{"compound": "PmPo", "space_group": "Fm-3m", "method": "DFT-HSE06", "remark": "4f levels left out", "calculated bandgap energy [eV]": 0.00}
{"compound": "CsRbMnCl4Br2", "space_group": "I-4m2", "system": "in the unit cell of CsKMnCl4Br2", "method": "TASK", "calculated bandgap energy [eV]": 0.88}
{"compound": "cesium rubidium strontium hydride (CsRbSrH4)", "space_group": "Cmcm", "method": "r2SCAN0", "calculated bandgap energy [eV]": 4.89}
{"compound": "Ca2MnSbO6", "space_group": "C2/m", "system": "shear strain of +1.2% between the [001] and [010] directions", "method": "DFT-HSE06", "remark": "not the ground state", "calculated bandgap energy [eV]": 2.58}
{"compound": "B6As5Sb", "space_group": "Pm", "system": "-1% biaxial strain parallel to (100)", "method": "DFT-PBEsol", "calculated bandgap energy [eV]": 0.70}
{"compound": "Zn4S2SeTe", "space_group": "P3m1", "method": "HSE06@PBE", "calculated bandgap energy [eV]": 1.11}
{"compound": "niobium boride (Nb3B4)", "space_group": "Immm", "system": "+2.4% biaxial strain parallel to (010)", "method": "MS2", "calculated bandgap energy [eV]": 0.00, "measured": "unstrained Nb3B4 (Immm): band gap 0 eV (metallic, no gap)"}
{"compound": "CoFe3N4", "space_group": "Pmm2", "method": "DFT-r2SCAN", "calculated bandgap energy [eV]": 0.00}
{"compound": "rutile SnO2", "space_group": "P42/mnm", "method": "DFT-PBEsol", "calculated bandgap energy [eV]": 1.01, "measured": "band gap 3.6 eV (0 K)"}
{"compound": "CdBiP", "space_group": "C2", "method": "DFT-r2SCAN", "calculated bandgap energy [eV]": 0.00}
{"compound": "MoNi2Cu", "space_group": "I4/mmm", "system": "on the lattice of MoPd2Cu", "method": "DFT-PBEsol", "calculated bandgap energy [eV]": 0.00}
{"compound": "Sn6S2PoTe3", "space_group": "C2/m", "system": "+2.25% [010] uniaxial strain", "method": "DFT-HSE06", "calculated bandgap energy [eV]": 0.00}